Simulation summary

1. Ca2BiAs [P4/mmm], Sn substituting for Bi, 1 in 8: optB88-vdW substitution energy 0.3 eV
2. PtAgCu2 [I4/mmm], Au substituting for Cu, 1 in 16: r2SCAN substitution energy 0.3 eV
3. Rh4NiSi2 [R-3m], arsenic-on-silicon substitution, 1 in 8: r2SCAN (remark: doubtful: it includes the strain energy of another functional's geometry) substitution energy 0.9 eV
4. Ba2ZnBi2 [C2/c], In substituting for Zn, 1 in 6: r2SCAN substitution energy 0.5 eV
5. SrCu3Si2 [P63/mmc], aluminum-on-silicon substitution, 1 in 12: HSE06 substitution energy -0.2 eV
6. Mg5Sb [Cmmm], Sn substituting for Mg (site 2 of 3), 1 in 30: rMS-RPBEl (remark: doubtful: it includes the strain energy of another functional's geometry) substitution energy -0.3 eV
7. CaHf2Ir2 [I4/mmm], scandium-on-hafnium substitution, 1 in 10: r2SCAN+SOC substitution energy 0.1 eV
8. ordered ZnIn0.5Al1.5O4 [P1], gallium-on-aluminum substitution (site 3 of 3), 1 in 6: PET-OMat-S (machine-learned potential) substitution energy 3.0 eV